DFT results

We ran scalar-relativistic PBE0 on an isolated neutral Ge–Pd atom pair (lowest electronic state found, relative to the separate atoms) (remark: not checked against measurements) and found that its interaction energy ΔE_int at 0.3 Å is 9150.5 eV, its interaction energy ΔE_int at 0.35 Å is 6107.8 eV, its interaction energy ΔE_int at 0.4 Å is 4262.8 eV, its interaction energy ΔE_int at 0.45 Å is 3080.3 eV, its interaction energy ΔE_int at 0.5 Å is 2197.4 eV and its interaction energy ΔE_int at 0.6 Å is 1164.9 eV. When an isolated neutral Kr–Zr atom pair (lowest electronic state found, relative to the separate atoms) is calculated with scalar-relativistic PBE0 (remark: not checked against measurements), the interaction energy ΔE_int at 0.3 Å is 9080.7 eV, the interaction energy ΔE_int at 0.35 Å is 6067.7 eV, the interaction energy ΔE_int at 0.4 Å is 4227.5 eV, the interaction energy ΔE_int at 0.45 Å is 3080.1 eV, the interaction energy ΔE_int at 0.5 Å is 2244.8 eV and the interaction energy ΔE_int at 0.6 Å is 1204.7 eV. When an isolated neutral He–Cd atom pair (lowest electronic state found, relative to the separate atoms) is calculated with scalar-relativistic PBE0 (remark: not checked against measurements), the interaction energy ΔE_int at 1.3 Å is 6.909 eV, the interaction energy ΔE_int at 1.4 Å is 4.897 eV, the interaction energy ΔE_int at 1.5 Å is 3.544 eV, the interaction energy ΔE_int at 1.6 Å is 2.611 eV, the interaction energy ΔE_int at 1.8 Å is 1.476 eV and the interaction energy ΔE_int at 2 Å is 0.860 eV. We ran scalar-relativistic MP2 on an isolated pair of neutral N and As atoms (lowest electronic state found, relative to the separate atoms) (remark: not checked against measurements) and found that its interaction energy ΔE_int at 0.125 Å is 10920.9 eV, its interaction energy ΔE_int at 0.15 Å is 7858.7 eV, its interaction energy ΔE_int at 0.2 Å is 4478.0 eV, its interaction energy ΔE_int at 0.25 Å is 2833.4 eV, its interaction energy ΔE_int at 0.3 Å is 1931.5 eV and its interaction energy ΔE_int at 0.35 Å is 1325.8 eV. When an isolated neutral Sb–I atom pair (lowest electronic state found, relative to the separate atoms) is calculated with scalar-relativistic CCSD(T) (remark: not checked against measurements), the interaction energy ΔE_int at 2.4 Å is -1.488 eV. We ran scalar-relativistic LDA on an isolated neutral P–Cu atom pair (lowest electronic state found, relative to the separate atoms) (remark: not checked against measurements) and found that its interaction energy ΔE_int at 0.5 Å is 832.5 eV, its interaction energy ΔE_int at 0.6 Å is 481.1 eV, its interaction energy ΔE_int at 0.7 Å is 271.5 eV, its interaction energy ΔE_int at 0.8 Å is 153.6 eV, its interaction energy ΔE_int at 0.9 Å is 89.79 eV and its interaction energy ΔE_int at 1 Å is 54.28 eV. When an isolated neutral V–As atom pair (lowest electronic state found, relative to the separate atoms) is calculated with scalar-relativistic MP2 (remark: not checked against measurements), the interaction energy ΔE_int at 2 Å is -1.105 eV. When an isolated neutral Ar–Fe atom pair (lowest electronic state found, relative to the separate atoms) is calculated with scalar-relativistic MP2 (remark: not checked against measurements), the interaction energy ΔE_int at 0.2 Å is 8923.1 eV, the interaction energy ΔE_int at 0.25 Å is 5584.1 eV, the interaction energy ΔE_int at 0.3 Å is 3646.6 eV, the interaction energy ΔE_int at 0.35 Å is 2453.1 eV, the interaction energy ΔE_int at 0.4 Å is 1702.0 eV and the interaction energy ΔE_int at 0.45 Å is 1223.2 eV. When an isolated neutral N–Sn atom pair (lowest electronic state found, relative to the separate atoms) is calculated with scalar-relativistic CCSD(T) (remark: not checked against measurements), the interaction energy ΔE_int at 0.45 Å is 992.5 eV, the interaction energy ΔE_int at 0.5 Å is 735.3 eV, the interaction energy ΔE_int at 0.6 Å is 411.6 eV, the interaction energy ΔE_int at 0.7 Å is 240.8 eV, the interaction energy ΔE_int at 0.8 Å is 146.7 eV and the interaction energy ΔE_int at 0.9 Å is 92.09 eV. When an isolated neutral He–S atom pair (lowest electronic state found, relative to the separate atoms) is calculated with scalar-relativistic r2SCAN (remark: not checked against measurements), the interaction energy ΔE_int at 0.05 Å is 6613.5 eV, the interaction energy ΔE_int at 0.07 Å is 4238.5 eV, the interaction energy ΔE_int at 0.1 Å is 2536.3 eV, the interaction energy ΔE_int at 0.125 Å is 1787.7 eV, the interaction energy ΔE_int at 0.15 Å is 1321.1 eV and the interaction energy ΔE_int at 0.2 Å is 800.6 eV. When an isolated neutral K–Ta atom pair (lowest electronic state found, relative to the separate atoms) is calculated with scalar-relativistic PBE0 (remark: not checked against measurements), the interaction energy ΔE_int at 0.3 Å is 7983.7 eV, the interaction energy ΔE_int at 0.35 Å is 5326.8 eV, the interaction energy ΔE_int at 0.4 Å is 3667.0 eV, the interaction energy ΔE_int at 0.45 Å is 2567.9 eV, the interaction energy ΔE_int at 0.5 Å is 1837.2 eV and the interaction energy ΔE_int at 0.6 Å is 1010.8 eV. We ran scalar-relativistic r2SCAN on an isolated neutral Mg–Ga atom pair (lowest electronic state found, relative to the separate atoms) (remark: not checked against measurements) and found that its interaction energy ΔE_int at 0.5 Å is 740.8 eV, its interaction energy ΔE_int at 0.6 Å is 434.0 eV, its interaction energy ΔE_int at 0.7 Å is 263.5 eV, its interaction energy ΔE_int at 0.8 Å is 156.8 eV, its interaction energy ΔE_int at 0.9 Å is 95.12 eV and its interaction energy ΔE_int at 1 Å is 59.88 eV. When an isolated neutral Na–Pb atom pair (lowest electronic state found, relative to the separate atoms) is calculated with scalar-relativistic r2SCAN (remark: not checked against measurements), the interaction energy ΔE_int at 0.6 Å is 769.9 eV, the interaction energy ΔE_int at 0.7 Å is 459.1 eV and the interaction energy ΔE_int at 0.8 Å is 288.6 eV. When an isolated neutral Cr–In atom pair (lowest electronic state found, relative to the separate atoms) is calculated with scalar-relativistic ωB97M-V (remark: not checked against measurements), the interaction energy ΔE_int at 0.6 Å is 1046.7 eV, the interaction energy ΔE_int at 0.7 Å is 592.2 eV, the interaction energy ΔE_int at 0.8 Å is 357.7 eV, the interaction energy ΔE_int at 0.9 Å is 228.1 eV, the interaction energy ΔE_int at 1 Å is 150.9 eV and the interaction energy ΔE_int at 1.1 Å is 101.7 eV. We ran scalar-relativistic Hartree-Fock on an isolated neutral B–Lu atom pair (lowest electronic state found, relative to the separate atoms) (remark: not checked against measurements) and found that its interaction energy ΔE_int at 0.15 Å is 10516.4 eV, its interaction energy ΔE_int at 0.2 Å is 5791.8 eV, its interaction energy ΔE_int at 0.25 Å is 3503.0 eV, its interaction energy ΔE_int at 0.3 Å is 2276.1 eV, its interaction energy ΔE_int at 0.35 Å is 1544.4 eV and its interaction energy ΔE_int at 0.4 Å is 1074.1 eV. We ran scalar-relativistic MP2 on an isolated neutral F–Rb atom pair (lowest electronic state found, relative to the separate atoms) (remark: not checked against measurements) and found that its interaction energy ΔE_int at 1.6 Å is -0.305 eV and its interaction energy ΔE_int at 1.8 Å is -3.489 eV.